r²SCAN with the gap of HSE06, with independent particles run on NaI3O8 (space group P-4) finished: extinction coefficient κ of the film at a wavelength of 193 nm = 1.15, thin-film refractive index (n) at λ = 193 nm = 2.27
r²SCAN, with independent particles run on Cr3Si-type V₃As finished: extinction coefficient κ of the film at a wavelength of 193 nm = 1.93, thin-film refractive index (n) at λ = 193 nm = 2.03
r²SCAN+U with the gap of HSE06, with independent particles run on NpTi2O6 (space group C2/m) finished: extinction coefficient κ of the film at a wavelength of 193 nm = 0.90, thin-film refractive index (n) at λ = 193 nm = 3.19
r²SCAN, with independent particles run on SrLaCd (space group I4/mmm, #139) finished: extinction coefficient κ of the film at a wavelength of 193 nm = 1.53, thin-film refractive index (n) at λ = 193 nm = 0.84, thickness giving an optical density (OD) of 3 at a wavelength of 193 nm = 75 nm